Simulation summary

| Compound | System | Functional | Remark | Result |
|---|---|---|---|---|
| α-cristobalite SiO<sub>2</sub>(101) terminated by 4.9 non-geminal single silanol groups per nm² | reaction O-VOCl2* + H2O → O-VOCl(OH)* + HCl (co-reactant's ligand exchange; following O-H* + VOCl3 → O-VOCl2* + HCl; the grafted V is bonded to one O of the surface), 1.63 nm² cell | transition-state theory on r2SCAN+rVV10 | this method missed its lab check on barriers; the products lie above the transition state | log10 r (r in s⁻¹ per free site), from the gas phase at 1 Torr and 100 °C 2.7; log10 r (r in s⁻¹ per free site), from the gas phase at 1 Torr and 200 °C 2.2; log10 r (r in s⁻¹ per free site), from the gas phase at 1 Torr and 300 °C 2.0; log10 r (r in s⁻¹ per free site), from the gas phase at 1 Torr and 400 °C 1.8; log₁₀ of the first-order rate constant for reaction from the adsorbed state, in s⁻¹, at 100 °C 4.9; log₁₀ of the first-order rate constant for reaction from the adsorbed state, in s⁻¹, at 200 °C 6.3 |
| H-covered Si(110) surface, apart from the reacting sites | reaction GeH4(g) → GeH3* + H* (dissociative adsorption) at two bonded surface atoms (bare Ge and bare Ge), 1.25 nm² cell | transition-state theory on RPBE//r2SCAN+rVV10 | r2SCAN+rVV10 missed its lab check on barriers | log10 r (r in s⁻¹ per free site), from the gas phase at 1 Torr and 400 °C -4.7; log10 r (r in s⁻¹ per free site), from the gas phase at 1 Torr and 600 °C -2.9; log10 r (r in s⁻¹ per free site), from the gas phase at 1 Torr and 800 °C -1.7; log10 r (r in s⁻¹ per free site), from the gas phase at 1 Torr and 1000 °C -0.8 |
| I/Si(100)-(2×1) with I-Si-Si-I dimers | etch step (*Si)2(*SiI)SiI + I2(g) → (*Si)(*SiI)SiI2 + *SiI (I2 breaking the Si-Si back bond), 1.18 nm² cell | transition-state theory on HSE06-D3(BJ)//r2SCAN+rVV10 | r2SCAN+rVV10 missed its lab check on barriers; a higher saddle may lie on the way; a lower path may exist; includes the strain of a crowded layer | log₁₀ of the barrier-crossing rate (s⁻¹ per free site) from the gas phase at 25 °C and 1 Torr -34.8; log₁₀ of the barrier-crossing rate (s⁻¹ per free site) from the gas phase at 250 °C and 1 Torr -19.4; log₁₀ of the barrier-crossing rate (s⁻¹ per free site) from the gas phase at 600 °C and 1 Torr -11.0; base-10 logarithm of the first-order rate constant in s⁻¹ for reaction of the adsorbed reactant at 25 °C -30.5; base-10 logarithm of the first-order rate constant in s⁻¹ for reaction of the adsorbed reactant at 250 °C -12.4; base-10 logarithm of the first-order rate constant in s⁻¹ for reaction of the adsorbed reactant at 600 °C -2.8 |